First-principles data

Mn$_4$Pd$_3$Fe (P4/mmm, #123) was studied in DFT-PBEsol, where its net moment equals 1.99 μB/atom. CaEuSn$_4$ (P2/m, #10) was studied in vdW-DF-cx+U, where its net moment equals 1.17 μB/atom. Within SCAN+rVV10, VZn$_3$ (P6$_3$/mmc, #194) is found to have a net moment of 0.31 μB/atom. Within DFT-PBEsol, L10 IrMn (P4/mmm, #123) (+5.4% shear strain between [110] and [001]) is found to have a net moment of 0.00 μB/atom. Nb$_2$Co$_3$Ni$_3$ (C222, #21) was studied in hybrid DFT (HSE06), where its net moment equals 0.39 μB/atom. Within optB86b-vdW+SOC, AlB2-type MnB$_2$ (P6/mmm, #191) is found to have a net moment of 0.00 μB/atom. When MnB2 (P6/mmm) is measured, the saturation moment per atom is 0.0633 μB (AlB2 type). Fe$_3$PdC (Pm-3m, #221) was studied in N12, where its net moment equals 1.21 μB/atom. LuMn$_2$Si$_2$ (I4/mmm, #139) was studied in optB88-vdW+U, where its net moment equals 0.65 μB/atom.